According to transition-state theory on r2SCAN+rVV10, the reaction W-O + H2 → W-H + H-O of one molecule with one W-O bond in WO3 glass (chosen W–O bond of 1.69 Å (attacked W: 5 O neighbours, leaving O: 1 W neighbours)) (remark: not checked against measurements; a learned potential made the glass; its cells are open ones, with large voids; the search is unsure in glasses with a metal; reducing the cations instead may be far more favourable; the attacked bond doesn't fully break; no tunnelling or back reaction) has a log10 of the rate constant in s⁻¹ (once the molecule is beside the bond, 400 °C) of -2.8, a log10 of the rate per bond in s⁻¹ (in equilibrium with the gas at 1 bar, 400 °C) of -6.8, a log10 of the rate constant in s⁻¹ (once the molecule is beside the bond, 900 °C) of 2.8 and a log10 of the rate per bond in s⁻¹ (in equilibrium with the gas at 1 bar, 900 °C) of -1.1.